First-principles data

With r2SCAN+rVV10, we obtain for the (102) surface plane of monoclinic Cs2HgZn2SiTe6 (C2/c) (remark: perhaps lowered by a distortion) a surface energy γ of 0.32 J/m^2.

With r2SCANh, we obtain for MnV5O12 (Pm) a density ρ of 4.81 g cm⁻³ and an E_compound − E_competing phases of 27 meV/atom.

Calculations on cubic Ac3Au3As4 (I-43d) with hybrid DFT (HSE06) yield a computed VBM–CBM gap of 0.54 eV.

Calculations on the (116) surface plane of tetragonal YPt2Be2 (I4/mmm) with DFT (LDA) yield a vacuum work function of 4.06 eV.

With hybrid DFT (HSE06), we obtain for rhombohedral KLiLu2O4 (R3m) an enthalpy of formation of -2.88 eV atom⁻¹.

Calculations on rhombohedral CaCdS2 (R-3m) with r2SCAN+rVV10 yield an enthalpy of formation of -1.60 eV atom⁻¹.

Calculations on monoclinic Se2S (C2/m) with r2SCAN+rVV10 yield a bulk modulus B of 28 GPa.

With Boltzmann equation in r2SCAN+rVV10, we obtain for rhombohedral MgIn2N2 (R-3m) (temperature: 300, grain: 20) a direction-averaged lattice contribution to the thermal conductivity at 300 K from Boltzmann transport theory at the r2SCAN level of 10.96 W m⁻¹ K⁻¹, a lattice contribution to the thermal conductivity along the least conducting axis at 300 K, calculated by solving the BTE with the r²SCAN functional of 10.54 W m⁻¹ K⁻¹, a lattice thermal conductivity anisotropy ratio κ_max/κ_min at 300 K (BTE, r2SCAN) of 1.06, an average relative linewidth ⟨Γ/ω⟩ at 300 K from the r2SCAN phonon Boltzmann equation of 2.50 %, a proportion of κ_L due to wave-like phonon tunnelling at 300 K (Boltzmann equation, r2SCAN) of 1.00 % and a direction-averaged lattice thermal conductivity κ_L for 20 nm grains at 300 K from dispersion-corrected r2SCAN of 3.99 W m⁻¹ K⁻¹.

With DFT (r2SCAN), we obtain for cubic Sc2Ti2O7 (Fd-3m) a mean atomic volume of 10.7 Å³ per atom.

With DFT (r2SCAN), we obtain for monoclinic CdZn2S3 (Cc) a net spin moment of 0.00 μ_B/atom.

With DFT (r2SCAN), we obtain for Y2O2Te (P-3m1) a density ρ of 5.89 g cm⁻³, an E_compound − E_competing phases of 88 meV/atom and a cohesive energy of 6.41 eV atom⁻¹.

Calculations on alpha-AgGaO2 (R-3m) (carriers: electrons) with full matrix elements in PBEsol, on HSE06's bands yield a mobility of electrons from a full-matrix-element calculation of 310 cm²/Vs.